Simulation summary

Within r2SCAN meta-GGA, orthorhombic intermetallic Mg$_{2}$AgSn$_{2}$ in Cmmm is found to have a cell volume per atom of 22.3 Å³ per atom.